Within r²SCAN, a neutral Al vacancy (next to 2 As and 2 Sb) in Al4As3In4Sb5 (#42) (32-atom supercell) is found to have a mean outward relaxation of the nearest neighbours around the defect of -0.179 Å and a greatest distance moved by any host atom of 0.260 Å.
A neutral Ba vacancy (14-fold site) in Al5Ba4CaSn (#187) (33-atom supercell) was studied in r²SCAN, where its mean outward relaxation of the nearest neighbours around the defect equals -0.114 Å and its greatest distance moved by any host atom equals 0.550 Å.
A neutral O vacancy (site 3 of 4) in MgHfTi2O7 (C2) (33-atom cell) was studied in HSE06, where its mean outward relaxation of the nearest neighbours around the defect equals -0.255 Å and its greatest distance moved by any host atom equals 0.360 Å.
Within r²SCAN, a neutral Ru vacancy (site 4 of 4) in Ru4IrNiAl6 (P4mm) (48-atom cell) is found to have a mean outward relaxation of the nearest neighbours around the defect of -0.012 Å and a greatest distance moved by any host atom of 0.034 Å.
A neutral Se vacancy in Cd5Se4Te (I-4) (30-atom cell) was studied in r²SCAN, where its mean outward relaxation of the nearest neighbours around the defect equals -0.314 Å and its greatest distance moved by any host atom equals 0.704 Å.
Within r²SCAN, a neutral P vacancy in Ga2NP (#115) (32-atom supercell) is found to have a mean outward relaxation of the nearest neighbours around the defect of -0.175 Å and a greatest distance moved by any host atom of 0.236 Å.
A neutral Co vacancy (next to 12 Co) in Co7Ir (#225) (32-atom supercell) was studied in r²SCAN, where its mean outward relaxation of the nearest neighbours around the defect equals -0.004 Å and its greatest distance moved by any host atom equals 0.004 Å.
A neutral In vacancy (next to 4 As) in In3Ga2As3Sb2 (I-4m2) (30-atom cell) was studied in r²SCAN, where its mean outward relaxation of the nearest neighbours around the defect equals -0.259 Å and its greatest distance moved by any host atom equals 0.261 Å.
A neutral As antisite on the Ga site in ordered In0.5Ga0.5As (#26) (32-atom supercell) was studied in r²SCAN, where its mean outward relaxation of the nearest neighbours around the defect equals 0.132 Å and its greatest distance moved by any host atom equals 0.196 Å.
A neutral Li vacancy in GaLiO4Zn2 (#121) (32-atom supercell) was studied in r²SCAN, where its mean outward relaxation of the nearest neighbours around the defect equals 0.133 Å and its greatest distance moved by any host atom equals 0.134 Å.
Within rVV10, a neutral Pd vacancy (site 1 of 2) in Pd3Te10Zr2 (#2) (30-atom supercell) is found to have a mean outward relaxation of the nearest neighbours around the defect of -0.150 Å and a greatest distance moved by any host atom of 1.059 Å.
Within r²SCAN, a neutral Zn antisite on the Sc site in Ca3S8Sc3Zn (#166) (60-atom supercell) is found to have a mean outward relaxation of the nearest neighbours around the defect of -0.014 Å and a greatest distance moved by any host atom of 0.083 Å.
A neutral Ge vacancy in CaGe2Rh2 (#139) (25-atom supercell) was studied in r²SCAN, where its mean outward relaxation of the nearest neighbours around the defect equals 0.001 Å and its greatest distance moved by any host atom equals 0.068 Å.
Within r²SCAN, a neutral As vacancy (site 5 of 8) in ordered In0.625Ga0.375As (#6) (32-atom supercell) is found to have a mean outward relaxation of the nearest neighbours around the defect of -0.153 Å and a greatest distance moved by any host atom of 0.556 Å.
Within r²SCAN, a neutral N vacancy (next to 2 Co) in Ca2CoN2Ni (#47) (24-atom supercell) is found to have a mean outward relaxation of the nearest neighbours around the defect of -0.198 Å and a greatest distance moved by any host atom of 0.198 Å.
A neutral In vacancy in InPtV6 (#200) (32-atom supercell) was studied in r²SCAN, where its mean outward relaxation of the nearest neighbours around the defect equals -0.124 Å and its greatest distance moved by any host atom equals 0.124 Å.
Within r²SCAN, a neutral Ca vacancy (14-fold site) in Au3Ca2In2Pd (#156) (32-atom supercell) is found to have a mean outward relaxation of the nearest neighbours around the defect of -0.093 Å and a greatest distance moved by any host atom of 0.575 Å.
Within r²SCAN, a neutral Sc vacancy (5-fold site) in CuFe2Sc5 (#69) (32-atom supercell) is found to have a mean outward relaxation of the nearest neighbours around the defect of 0.261 Å and a greatest distance moved by any host atom of 0.829 Å.
Within r²SCAN, a neutral Mo vacancy (site 1 of 3) in NbMo11Al4 (I-42m) (32-atom cell) is found to have a mean outward relaxation of the nearest neighbours around the defect of -0.004 Å and a greatest distance moved by any host atom of 0.072 Å.
A neutral O vacancy (next to 3 Mg and 1 Ti) in inverse spinel magnesium orthotitanate (#74) (28-atom supercell) was studied in PBEsol, where its mean outward relaxation of the nearest neighbours around the defect equals 0.113 Å and its greatest distance moved by any host atom equals 0.182 Å.
A neutral Pt vacancy in Al4Ni2PtRu (#99) (32-atom supercell) was studied in r²SCAN, where its mean outward relaxation of the nearest neighbours around the defect equals -0.038 Å and its greatest distance moved by any host atom equals 0.099 Å.
Within r2SCAN+D3(BJ), a neutral S vacancy (site 3 of 4) in Mo2NbS8Ti (#44) (24-atom supercell) is found to have a mean outward relaxation of the nearest neighbours around the defect of -0.012 Å and a greatest distance moved by any host atom of 0.072 Å.
A neutral Br vacancy (site 1 of 2) in Br3Cu2HgI (#8) (35-atom supercell) was studied in r²SCAN, where its mean outward relaxation of the nearest neighbours around the defect equals -0.633 Å and its greatest distance moved by any host atom equals 2.510 Å.
A neutral N vacancy in In3NAsSb (Cm) (36-atom cell) was studied in r²SCAN, where its mean outward relaxation of the nearest neighbours around the defect equals -0.079 Å and its greatest distance moved by any host atom equals 0.414 Å.
A neutral Sn vacancy in CuNb2Sn (#123) (32-atom supercell) was studied in r²SCAN, where its mean outward relaxation of the nearest neighbours around the defect equals -0.059 Å and its greatest distance moved by any host atom equals 0.109 Å.
Within r²SCAN, a neutral Al antisite on the Ge site in AlGeNi4 (#26) (24-atom supercell) is found to have a mean outward relaxation of the nearest neighbours around the defect of 0.010 Å and a greatest distance moved by any host atom of 0.050 Å.
A neutral Te vacancy (next to 2 Cr, 1 In and 1 V) in Cr3InTe8V (#160) (26-atom supercell) was studied in r²SCAN, where its mean outward relaxation of the nearest neighbours around the defect equals -0.087 Å and its greatest distance moved by any host atom equals 0.823 Å.
Within PBEsol, a neutral Sb-on-As antisite (site 1 of 2) in Al7As4Sb3 (Imm2) (70-atom cell) is found to have a mean outward relaxation of the nearest neighbours around the defect of 0.151 Å and a greatest distance moved by any host atom of 0.168 Å.
A neutral Ag vacancy (next to 8 Ag and 4 Al) in Ag3Al (C2/c) (32-atom cell) was studied in r²SCAN, where its mean outward relaxation of the nearest neighbours around the defect equals -0.050 Å and its greatest distance moved by any host atom equals 0.117 Å.
Within r²SCAN, a neutral Ni antisite on the Cu site (next to 12 Cu and 1 Ni) in Ag2Cu4Ni (#107) (35-atom supercell) is found to have a mean outward relaxation of the nearest neighbours around the defect of -0.013 Å and a greatest distance moved by any host atom of 0.023 Å.
A neutral Al vacancy in InAlB2N4 (Pmm2) (32-atom cell) was studied in r²SCAN, where its mean outward relaxation of the nearest neighbours around the defect equals -0.056 Å and its greatest distance moved by any host atom equals 0.533 Å.
Within r²SCAN, a neutral Pt antisite on the Ir site in CaIrPtSi2 (#129) (30-atom supercell) is found to have a mean outward relaxation of the nearest neighbours around the defect of 0.060 Å and a greatest distance moved by any host atom of 0.060 Å.